Computed values

When oxygen vacancy near the interface of silicon (001) with Si₂N₂O (within a-Si₂N₂O, 1.8 Å beyond interface 2, first shell of 2 Si) is calculated with hybrid DFT (HSE06) (remark: one site in one model; a lower state of another sort isn't counted; this method missed its lab check), the transition level above valence band of amorphous Si2N2O (+1/0) is 2.28 eV and the transition level below conduction band of amorphous Si2N2O (+1/0) is 2.73 eV.